Simulation summary

Compound & Symmetry & System & Theory & Remark & Result \\
\hline
C3NbTi3 & Cmcm & - & DFT-LDA & doubtful: it includes the strain energy of another functional's geometry & heat of formation -0.77 eV atom⁻¹ \\
C18H12Br4 & P-1 & - & rVV10 & - & calculated minimum direct energy gap 1.226 eV \\
BrCl6Cs2Cu & I4/mmm & - & DFT (PBEsol) & without LO-TO splitting & highest optical phonon frequency at Γ 371 cm-1 \\
CdPbSSe & Cm & on the lattice of PbHgSSe & hybrid DFT (HSE06) & - & calculated minimum direct energy gap 1.766 eV \\